Calculated properties

## Sn4Ge4SeSTe6 (space group Cm)
rev-vdW-DF2 results
remark: doubtful: the gap is so narrow that the bands may be inverted
direction-averaged hole mass m_h (harmonic mean): 0.261 m0